tetragonal Zn2TiO4, biaxial ε_∥ = -0.75%, (001) plane; PET-OMat-S (machine-learned potential); E(ε) − E(0): 0.723 meV/atom; mean in-plane stress σ_∥ (positive = tensile): -1.397 GPa
cubic Ti3Ru (space group #223); PET-MAD-S 1.6 (machine-learned potential); average volume per atom: 15.7 Å³/atom
tetragonal Co3Al (space group #123); DFT (PBEsol); E_form: -0.21 eV/atom
rhombohedral In2S3 (space group #167), [11-20]–[1-100] shear strain: +1.8%; HSE06 hybrid DFT; calculated energy gap: 1.47 eV [experiment: unstrained In2S3 (I41/amd): band gap 1.96 eV]